Calculated properties

PBE+U predicts that Rb2NiAs2O7 (space group P21212) has a net spin moment of 0.2 μB per atom.
HSE06 predicts that Cu2MnSnSe4 (space group Amm2) has a net spin moment of 0.6 μB per atom.
PBEsol gives MnFeCo2Ni4 (space group Pmm2) (under uniaxial strain of -2% in the [100] direction) a net spin moment of 1.4 μB per atom.
LDA gives full-Heusler Co2CrGa a net spin moment of 0.7 μB per atom. When it is measured, the saturation moment per atom is 0.752 μB (spontaneous moment from magnetization).
rSCAN predicts that FeCoF2Cl2 (space group Cmmm) has a net spin moment of 0.2 μB per atom.
PW91 gives FeNi3 (space group Cmmm) a net spin moment of 1.2 μB per atom. Experimentally, FeNi3 (Cu3Au type, Pm-3m) has a saturation moment per atom of 1.2 μB (0 K, ordered state).
PBE predicts that Co2Pt2GaGe (space group P-6m2) (cell parameters taken from Co2Pt2SiGe) has a net spin moment of 0.3 μB per atom.
PBE predicts that Li4CuMnO4 (space group P2/m) has a net spin moment of 0.4 μB per atom.